Calculated properties

[PBEsol] TiPtAuZn [I-4m2]: bulk modulus B0 = 180 GPa
[rVV10] GeS2O8 [C2/m]: bulk modulus B0 = 24 GPa
[PET-OMat-S (machine-learned potential)] IrGaS [Pmn21]: bulk modulus B0 = 130 GPa
[HSE06] Mg3Sc4Ru [P4/mmm]: bulk modulus B0 = 62 GPa
[PET-MAD-S 1.6 (machine-learned potential)] Hf2Ti2CN3 [Pmmm]: bulk modulus B0 = 246 GPa
[PET-OMat-S (machine-learned potential)] Sc2ZrTiAg8 [I4/mmm]: bulk modulus B0 = 96 GPa
[PBEsol] Ni2CuZn [C2/m]: bulk modulus B0 = 186 GPa
[PBEsol] Au2Na5Ag [P-4m2]: bulk modulus B0 = 29 GPa
[PBEsol] SrZrAu2 [P4/mmm]: bulk modulus B0 = 80 GPa
[PBEsol] Cd2Si [Fm-3m]: bulk modulus B0 = 63 GPa
[HISS] MgRuIn [Pmmm]: bulk modulus B0 = 100 GPa
[PBEsol] LuNbO4 [P21/c]: bulk modulus B0 = 189 GPa
[HSE06] Ni3AuIn4 [Im-3m]: bulk modulus B0 = 122 GPa
[HSE03] HfZrCr2Mo2 [Imm2]: bulk modulus B0 = 203 GPa
[SevenNet-0 (machine-learned potential)] Sr2Cu2SiGe [P-6m2]: bulk modulus B0 = 51 GPa
[PBEsol] Pd7PtIn4 [P-1]: bulk modulus B0 = 161 GPa
[PET-MAD-S 1.6 (machine-learned potential)] TiV3 [Fm-3m]: bulk modulus B0 = 126 GPa
[MACE-MPA-0 (machine-learned potential)] PdNiCuAl [I-4m2]: bulk modulus B0 = 154 GPa
[PBEsol] KInO2 [Pna21]: bulk modulus B0 = 34 GPa
[HSE06] BaY2O4 [Fd-3m]: bulk modulus B0 = 113 GPa
[PBEsol] PdMnO2 [R-3m] (remark: doubtful): bulk modulus B0 = 197 GPa
[PBEsol] HfZr3Zn2 [P4mm]: bulk modulus B0 = 109 GPa
[MACE-MPA-0 (machine-learned potential)] Ti2AgCuAl2 [P-6m2]: bulk modulus B0 = 105 GPa
[PET-OMAD-S (machine-learned potential)] SrPt3Ga2 [P6/mmm]: bulk modulus B0 = 134 GPa